First-principles data

ZrHfO₄ in Pc, gallium–tungsten complex (GaHf–WHf), polar orthorhombic phase, Hf and Zr in alternate (001) planes, charge 0, spin 1/2, about C1 symmetry, nucleus: W with 7 O at 1.89 to 2.28 Å, part of the defect and with the most spin | DD-PBE0 on HSE06 geometries (remark: transition-metal guests' couplings missed their lab check; the orbital term is left out, and may be large; the isotropic part lacks core polarization) | anisotropic ¹⁸³W hyperfine coupling constant b (A∥ = a + 2b): -35.6 MHz